Computed values

formula; symmetry; functional; CBM effective mass [mₑ]
SnZrPbBaO6; No. 25; r²SCAN; 0.48
Tl4O3; No. 11; LDA; 0.26